Calculated properties

compound; system; theory; remark; ΔEB(O 1s, initial state) with respect to the pristine-film O average [eV]; O 1s binding energy shift without final-state effects, relative to the same atom in the absence of the defect [eV]
amorphous InGaZnO4; "O atom (bonded to 1 In and 3 Zn; 3.26 Å from the defect) at interstitial H (charge -1; as H on metal; nearest metals In at 1.9 Å, Ga at 2.0 Å, Zn at 2.6 Å, Ga at 3.1 Å and Zn at 3.4 Å)"; r²SCAN; "not checked against measurements; a learned potential made the glass; usually not the lowest form at this charge; without the cell's charged background, about 0.2 eV higher per unit of positive charge; with the core hole its sign may differ"; 0.04; -0.04